DFT results

crystal  symmetry  system  functional  lowest optical phonon at the zone centre (negative if imaginary) [cm⁻¹]
Al4NP3  P-4m2  -  DFT-PBEsol  106.8
InAl6N7  R3m  +1% uniaxial strain along [0001]  DFT-PBEsol  66.27
trigonal NiAuPb2  P-3m1  -3.6% (10-10) biaxial strain, out-of-plane dimension fixed  DFT (r2SCAN)  86.61
rhombohedral ordered Ba0.25Ca0.75Pb2  R32  -  DFT (LDA)  -59.83